Calculated properties

reaction Ru(hfac)2(CO)2* → Ru(hfac)2(CO)* + CO* on Ru(0001), hfac: hexafluoroacetylacetonate; RPBE//rev-vdW-DF2 (remark: the reactant is unbound in this method, so this means little; the top lies below the separated reactants or products); activation energy (E$_{a}$) relative to the adsorbed reactant state: -0.48 eV